DFT results

gaseous Zr(OMe)2, name: dimethoxozirconium | binary-encounter-Bethe (BEB) theory on Hartree-Fock orbitals with an ωB97M-V threshold (remark: not checked against measurements; Hartree-Fock's electronic state may differ from DFT's; a ground state's spin is unsure; spin-contaminated) | k_ion (Maxwellian electrons, kBT = 2 eV) 2.5e-15 m³/s | k_ion (Maxwellian electrons, kBT = 3 eV) 9.7e-15 m³/s | k_ion (Maxwellian electrons, kBT = 5 eV) 3.5e-14 m³/s | k_ion (Maxwellian electrons, kBT = 10 eV) 1.2e-13 m³/s
zirconium diboride (P6/mmm, no. 191), H bound to the B vacancy, H coordinated by 1 B | r2SCAN | shortest H-B interatomic distance 1.26 angstrom | off-centre distance of hydrogen from the closest ideal boron site (vacated) 0.70 angstrom
reaction Co(CO)3(NO)(g) + HCHO(g) → Co(s) + CO2(g) + 3 CO(g) + H2(g) + 1/2 N2(g) | ωB97M(2) with measured sublimation enthalpies (remark: the same calculation in ωB97M-V missed its lab check) | enthalpy change of the reaction at 298 K 0.40 eV
neutral He atom interacting with a neutral Xe atom in vacuum, different orbitals for different spins, lowest state found | scalar-relativistic ωB97M-V (remark: unlike r2SCAN's) | net number of unpaired electrons at 0.125 Å 0.00
a free-standing (112) film of 5 cation layers cut from tetragonal (P42/nmc) HfO2, indexed on a 3.6 × 3.6 × 5.2 Å cell, bare, held to its symmetry | PBEsol on r2SCAN+rVV10 geometries (remark: not checked against measurements) | E(parent bulk) − E(monoclinic P21/c bulk) 134.8 meV per cation
bare amorphous InGaZnO₄ substrate, surface In atom (bonded to 4 O; 0.7 Å below the adsorbate-free surface's top heavy atom) beside reacted GaEt3 (split into C4H10Ga (on O) and C2H5 (on Ga)), adsorption density 0.86 nm⁻² | PBEsol ΔSCF on r2SCAN+rVV10 geometries (remark: its lab check passed, but had no case like this; one small patch, and a learned potential made the glass; other products may be lower) | XPS chemical shift of In 3d5/2 from the substrate component 0.32 eV
tantalum arsenide (I4₁md, no. 109), freestanding (112) thin film (t = 1.12 nm), asymmetric slab of 10 atomic layers, Ta-terminated top surface | r2SCAN (remark: magnetic here, unlike the bulk, perhaps spuriously; functionals differ widely on its moments) | Fermi-level DOS per atom 0.227 states/(eV atom)
5-atom Ni cluster on TiN(111) capped by 1 ML O occupying the N sites of the following layer, adsorbed without reacting with the surface | RPBE (remark: the same calculation in r2SCAN+rVV10 missed its lab check; an idealized termination) | energy of the heaped or upright form less the flat-lying form -0.87 eV